the gas-phase insertion RhCl(PF3)2 + SiCl2 → Rh(SiCl3)(PF3)2 was studied in PBE0-D3(BJ)//ωB97X-D3(BJ) (remark: the same calculation in ωB97M-V missed its lab check on transition metals' reaction enthalpies; the bond is only partly broken in the product), where its ΔH of reaction at 298 K equals -238.7 kJ/mol.
Within PW6B95-D3(BJ)//ωB97X-D3(BJ), the addition reaction VOCl3 + SiH2Cl2 → V(SiH2ClO)Cl4 in the gas phase (remark: not checked against measurements) is found to have a ΔH of reaction at 298 K of 54.5 kJ/mol.
Within r2SCAN-D4//ωB97X-D3(BJ) (ωB97X-V for some structures), the gas-phase oxygen transfer MoCp(CO)(NO) + N2O → MoOCp(CO)(NO) + N2 (remark: the same calculation in ωB97M-V missed its lab check on transition metals' reaction enthalpies) is found to have a ΔH of reaction at 298 K of -267.9 kJ/mol.
Within r2SCAN-D4//ωB97X-D3(BJ), the gas-phase insertion WH2Cp2 + GeH2 → WH(GeH3)Cp2 (remark: the same calculation in ωB97M-V missed its lab check on transition metals' reaction enthalpies) is found to have a ΔH of reaction at 298 K of -212.5 kJ/mol.
the addition reaction MoO2Br2 + H2S → MoO(OH)(SH)Br2 in the gas phase was studied in CCSD(T)//ωB97X-D3(BJ) (remark: not checked against measurements), where its ΔH of reaction at 298 K equals 34.2 kJ/mol.
the vapor-phase abstraction reaction of IrH(CO)4 with oxygen atoms producing Ir(CO)4 and OH was studied in PW6B95-D3(BJ)//ωB97X-D3(BJ) (remark: the same calculation in ωB97M-V missed its lab check on transition metals' reaction enthalpies; strong spin-orbit coupling is left out), where its ΔH of reaction at 298 K equals -132.4 kJ/mol.
the homogeneous gas-phase protolytic reaction between In(CH3)3 and HBr producing In(CH3)2Br and CH4 was studied in CCSD(T)//ωB97X-D3(BJ), where its ΔH of reaction at 298 K equals -177.5 kJ/mol.
the vapor-phase conversion of MoBr4 and BCl3 into MoBr3Cl and BBrCl2 by exchange of ligands was studied in PW6B95-D3(BJ)//ωB97X-D3(BJ) (remark: not checked against measurements), where its ΔH of reaction at 298 K equals 20.2 kJ/mol.
Within PW6B95-D3(BJ)//ωB97X-D3(BJ), the homogeneous gas-phase protolytic reaction between Pt(CH3)2(CO)2 and CH3OH producing Pt(CH3O)(CH3)(CO)2 and CH4 (remark: the same calculation in ωB97M-V missed its lab check on transition metals' reaction enthalpies) is found to have a ΔH of reaction at 298 K of -19.5 kJ/mol.
the vapor-phase conversion of HfH3Cl and AlH3 into HfH4 and AlH2Cl by exchange of ligands was studied in CCSD(T)//ωB97X-D3(BJ) (remark: not checked against measurements), where its ΔH of reaction at 298 K equals 64.4 kJ/mol.
Within PBE0-D3(BJ)//ωB97X-D3(BJ), the gas-phase addition Nb((CH3)3CN)(N(CH3)2)3 + CH3OH → Nb((CH3)3CNH)(N(CH3)2)3(CH3O) (remark: not checked against measurements) is found to have a ΔH of reaction at 298 K of -70.8 kJ/mol.
the gas-phase protolysis Ru(Me-amd)2(CO)2 + HI → Ru(Me-amd)I(CO)2 + HMe-amd (HMe-amd: N,N'-dimethylacetamidine, Me-amd: N,N'-dimethylacetamidinate) was studied in PW6B95-D3(BJ)//ωB97X-D3(BJ) (ωB97X-V for some structures) (remark: the same calculation in ωB97M-V missed its lab check on transition metals' reaction enthalpies), where its ΔH of reaction at 298 K equals -12.5 kJ/mol.